Simulation summary

With HSE12s, we obtain for a (11-20) slab of Co3Zn (space group P-6m2) (d_slab = 3.8 Å) (remark: doubtful: the cells may be in different spin or electronic states, so their differences needn't come from the stated change) a vacuum work function of 4.14 eV. Calculations on a neutral S vacancy (site 2 of 3) in a sheet of MnNb2S6 (27 atoms per supercell) with r²SCAN (remark: not the ground state; doubtful) yield a vacuum work function of 5.67 eV.